First-principles data

transition-state theory on optB88-vdW//r2SCAN+rVV10 gives the reaction O-H* + SiH2I2 → O-SiH2I* + HI at a full inhibitor layer of (dimethylamino)trimethylsilane (bound by SiMe3(NMe2) + H* → SiC3H9* + C2H7N; 0.7 per nm²) on amorphous SiO2 with a methylated surface, used as a model of SiOCH, having 2.8 Si-CH3 and 1.4 OH per square nanometer (A = 1.45 nm², P = 10 Pa) (remark: not checked against measurements; one patch of a glass that a learned potential made; the slab may have a lower form; with estimated vibrations) an Arrhenius activation energy of the surface reaction starting from the adsorbed state at 400 °C of 1.36 eV, a log10[k(400 °C)/s⁻¹] for the adsorbed precursor state reacting of 1.9, a log10 k_r (reverse reaction, k_r in s⁻¹) at 400 °C of 3.5, a log10 k in s⁻¹ for the product desorption step at 400 °C of 12.9 and a log10 of the reaction probability at 400 °C of -10.7.
transition-state theory on optB88-vdW//r2SCAN+rVV10 gives the reaction [C2H3O2]* + MoO2Cl2 → Cl* + [C2H3O2]MoO2Cl* at a full inhibitor layer of acetic acid (bound by AcOH → C2H3O2* + ½ H2; 7.6 per nm²), less one molecule per cell, on bare ruthenium(0001) (A = 1.57 nm², P = 10 Pa) (remark: not checked against measurements; from a constrained structure, not a true saddle; the adsorbed precursor is ionized, so this holds only at about one per cell; the top may be a constrained point on the way into the layer; with estimated vibrations) an Arrhenius activation energy of the surface reaction starting from the adsorbed state at 400 °C of 0.25 eV, a log10[k(400 °C)/s⁻¹] for the adsorbed precursor state reacting of 10.3 and a log10 of the forward turnover frequency in s⁻¹ at 400 °C, neglecting the reverse reaction of 2.7.
transition-state theory on optB88-vdW//r2SCAN+rVV10 gives the reaction C3H9OSi* + H2O → C3H10OSi + OH* at a full inhibitor layer of hexamethyldisilazane (bound by SiMe3(NHSiMe3) + H* → SiC3H9* + SiC3H11N; 2.5 per nm²) on a-HfO2 slab with 6.7 surface OH per nm² (A = 1.19 nm², P = 10 Pa) (remark: r2SCAN+rVV10 missed its lab check on layers' densities and losses; one patch of a glass that a learned potential made) an Arrhenius activation energy of the surface reaction starting from the adsorbed state at 250 °C of 0.96 eV, a log10[k(250 °C)/s⁻¹] for the adsorbed precursor state reacting of 3.2, a log10 k_r (reverse reaction, k_r in s⁻¹) at 250 °C of 9.5, an Arrhenius activation energy for product desorption into the gas phase at 250 °C of 0.64 eV, a log10 k in s⁻¹ for the product desorption step at 250 °C of 11.1 and a log10 of the reaction probability at 250 °C of -5.2.
transition-state theory on optB88-vdW//r2SCAN+rVV10 predicts that the reaction O-H* + Ru(PhEt)(Et-chd) → O-Ru(PhEt)(Et-chd·H)* (Ru(PhEt)(Et-chd) = (1-ethyl-1,4-cyclohexadiene)(ethylbenzene)ruthenium) on a-Al2O3 slab with 7.2 surface OH per nm² (A = 1.11 nm², P = 10 Pa) (remark: r2SCAN+rVV10 missed its lab check on sticking probabilities; a lower path may exist; crowded by its periodic images; one patch of a glass that a learned potential made; the slab has a lower form) has an Arrhenius activation energy of the surface reaction starting from the adsorbed state at 250 °C of 1.46 eV, a log10[k(250 °C)/s⁻¹] for the adsorbed precursor state reacting of -1.8, a log10 k_r (reverse reaction, k_r in s⁻¹) at 250 °C of 8.3 and a log10 of the forward turnover frequency in s⁻¹ at 250 °C, neglecting the reverse reaction of -3.7.
transition-state theory on r2SCAN+rVV10 gives the reaction Ru(EtCp)2 → C14H17Ru* + H* (by C-H scission; Ru(EtCp)2 = bis(ethylcyclopentadienyl)ruthenium) at a full inhibitor layer of 3-hexyne (bound by hexyne → C6H9* + ½ H2; 3.4 per nm²) on bare W(110) (1.48 nm² cell, gas at 10 Pa) (remark: not checked against measurements; an unconfirmed saddle; with estimated vibrations) an Arrhenius activation energy of the surface reaction starting from the adsorbed state at 250 °C of 1.62 eV, a log10 of the pre-exponential factor for the reaction from the adsorbed state in s⁻¹ at 250 °C of 12.6, a log10[k(250 °C)/s⁻¹] for the adsorbed precursor state reacting of -3.0, a log10 k_r (reverse reaction, k_r in s⁻¹) at 250 °C of 7.5 and a log10 of the reaction probability at 250 °C of -15.0.
transition-state theory on optB88-vdW//r2SCAN+rVV10 gives the reaction N-H* + Hf(NO3)4 → N-Hf(NO3)3* + HNO3 at a full inhibitor layer of acetic acid (bound by AcOH + NH2* → C2H3O2* + NH3; 4.3 per nm²) on a-Si3N4 with 4.3 NH2/nm² and 4.3 NH/nm² (A = 1.16 nm², P = 10 Pa) (remark: not checked against measurements; from a constrained structure, not a true saddle; its edge-sharing tetrahedra may be unusually reactive; one patch of a glass that a learned potential made; the slab has a lower form; with estimated vibrations) an Arrhenius activation energy of the surface reaction starting from the adsorbed state at 250 °C of 1.78 eV, a log10[k(250 °C)/s⁻¹] for the adsorbed precursor state reacting of -4.1, a log10 k_r (reverse reaction, k_r in s⁻¹) at 250 °C of 12.3 and a log10 of the reaction probability at 250 °C of -11.8.